First-principles data

Formula & Space group & Case & Method & Remark & Result \\
\hline
an extra Cr atom in hydrogenated amorphous silicon nitride (SiN:H) with 20% H & - & charge +3, Fermi level at mid-gap, mean over cells' lowest sites & PBEsol on r²SCAN geometries & not checked against measurements; the glass is a bond-switching model; the glass settled further in some cells; the guest binds to a flaw of the glass in some cells & solution energy (against bulk Cr) 4.60 eV; solution energy (against a free Cr atom) -0.14 eV \\
amorphous In-Ga oxide (In:Ga = 1:5) & - & O atom (bonded to 1 In and 3 Ga at 1.88 to 2.21 Å), defect-free, quenched sample 6 & HSE06 on r²SCAN geometries & such values missed their lab check; a learned potential made the glass & quadrupole coupling C_Q of ¹⁷O -2.38 MHz \\
monoclinic zirconium oxide & - & iridium-for-zirconium substitution (Ir$_{Zr}$), N↑ − N↓ equivalent to 1 μB at q = 0 and 0 μB at q = -1 & DFT-r2SCAN & the host also self-traps holes; such barriers missed their lab check, and real ones can be far lower & Marcus capture barrier (hole capture at charge -1) 0.52 eV \\
Ir(111) slab with a p(2×2) array of O adatoms in threefold fcc positions (¼ monolayer) & - & O atom (bonded to Mo, and to Ir of the surface) of intact adsorbed MoOCl4, at a coverage of 0.98/nm² & PBEsol ΔSCF on r²SCAN+rVV10 geometries & its lab check passed, but had no case like this; at best metastable, as a reacted form is lower & core-level O 1s binding energy (from the Fermi level, calibrated to one measured line) 530.49 eV \\
elementary step SiHCl$_3$* → SiHCl$_2$* + Cl* over Co/Si-terminated CoSi(100) with 20.5 Co adatoms per nm² & - & 1.17 nm² of surface per periodic cell & optB88-vdW//rev-vdW-DF2 & not checked against measurements; it may split as it lands; an adsorbed state may be short-lived & reaction energy (each species adsorbed separately) -2.24 eV \\
the reaction Zr(N(CH3)2)3Cp(g) + 4 Al(C2H5)3(g) → ZrAl3(s) + Al(C2H5)2Cp(g) + 3 CH3NCH2(g) + 10 C2H4(g) + 13/2 H2(g) & - & - & rev-vdW-DF2 & this method missed its lab check, putting depositions too far uphill & electronic reaction energy 12.74 eV; reaction free energy with each gas at 1 bar (200 °C) 1.16 eV; reaction free energy with each gas at 1 bar (300 °C) -0.86 eV; reaction free energy with each gas at 1 bar (400 °C) -2.87 eV \\
GaP (F-43m) at 6.25% Si occupancy of the P site (1.5×10²¹ Si atoms per cm³) & - & periodic dopants in the neutral charge state, lattice vectors of the r2SCAN-relaxed undoped host, spin-orbit effects omitted & TASK on r²SCAN geometries & the same calculation in HSE06 missed its lab check & calculated change in the band gap (undoped host with as many holes in jellium) 0.047 eV; optical effective mass (undoped host with as many holes in jellium) 0.465 m_e; unscreened plasma energy (undoped host with as many holes in jellium) 2.14 eV \\
zinc-blende SiGe & F-43m & Zn on Si's site, an ordered alloy, net spin 1 μB at charge -1 and 0 μB at charge -2 & HISS & such values missed their lab check & effective phonon energy (charge -1, along the -1/-2 configuration coordinate) 19 meV; relaxation energy (charge -2, from the geometry of charge -1) 0.21 eV; Huang Rhys factor (charge -2, from the geometry of charge -1) 8.6; effective phonon energy (charge -2, along the -1/-2 configuration coordinate) 24 meV; emission width at 0 K (electron capture at charge -1) 0.17 eV \\
Br at the Σ5 (210)[001] symmetric tilt grain boundary in bcc Mo & - & one solute atom per 0.89 nm² & DFT-PBEsol & only its sign in r2SCAN was checked against measurements & Rice-Wang change in the work of separation per solute atom (negative if embrittling) (solute at its most stable site on either fracture surface) -4.40 eV \\
wurtzite ZnO & P63mc & In on Zn's site next to N on O's site, in its lowest form at each charge & DFT-HSE06 & its two charges lie on unlike sites or axes; it may have changed its form; not checked against measurements & transition level above the valence band top at -2% biaxial strain in the (001) plane (+1/0) 0.571 eV \\
diamond cubic silicon & Fd$\bar{3}$m, #227 & substitutional sulfur atom paired with a fluorine interstitial defect (S$_{Si}$–F$_{i}$), charge 0, spin 1/2, about Cs symmetry, nucleus: Si with 4 Si at 2.36 to 2.37 Å, 5.88 Å from the atom with the most spin, mean of 2 alike & DFT-HSE06 & probably depends on the cell's size; sensitive to the k-mesh & net spin on the atom (in its Voronoi cell) 0.007 electrons; net s spin on the atom (in its PAW sphere) 0.002 electrons; net p spin on the atom (in its PAW sphere) 0.001 electrons \\
Al/Ta-codoped HfO$_2$ in the antipolar Pbca phase, 6.25 cation% Al and 6.25 cation% Ta & - & epitaxial constraint: polar phase (001), biaxial strain -2%, orientation of lowest energy for this phase, 1 SQS, Hf$_{28}$Al$_2$Ta$_2$O$_{64}$ & r²SCAN+rVV10 & - & effective coordination number of O 3.4; mean bond length of O 2.112 Å \\
gaseous Ga(thd)3 & - & from the crystal with space group C2/c, 4 formula units per primitive cell, hypothetical packing copied from the Sc analogue, an ordered model of a disordered crystal & rev-vdW-DF2 & - & dipole moment 1.43 D; mean Ga-O bond length 1.971 Å \\
luzonite Ga$_{0.75}$Al$_{0.25}$As & - & rhodium-for-gallium substitution (Rh$_{Ga}$), atomically ordered alloy & r²SCAN with HSE06 band edges & unreliable, as a larger cell changes the relaxation energy greatly & relaxation energy (hole capture at charge -1) 0.16 eV; mean phonon energy (hole capture at charge -1) 22 meV \\
a-InGaZnO (In:Ga:Zn = 3:1:1) & - & In atom (with a share of the trapped electrons; neighbours O at 2.06, 2.20, 2.27 and 2.40 Å; nearest metal Zn at 2.57 Å; 1.93 Å from the defect) at an O vacancy (charge 0; the missing O was bonded to 2 In and 2 Zn; nearest metals Zn at 1.5 Å, In at 1.9 Å, In at 2.3 Å, Zn at 2.3 Å and Zn at 3.5 Å) & HSE06 ΔSCF on r²SCAN geometries & not checked against measurements; a learned potential made the glass; it may ionize in a larger cell & core-level In 3d binding-energy shift (relative to its element's mean in the defect-free film) -0.56 eV \\
Re adatom on free-standing 1H-WSe$_2$ monolayer with a WSe_6 vacancy, one W removed with all six nearest Se & - & - & rev-vdW-DF2 on r²SCAN+rVV10 geometries & the same calculation in r2SCAN+rVV10 missed its lab check; the empty opening is metastable & binding energy (at its deepest site, against the free atom, positive if bound) 7.92 eV; energy relative to an adatom on the pristine sheet (at its deepest site) -6.97 eV \\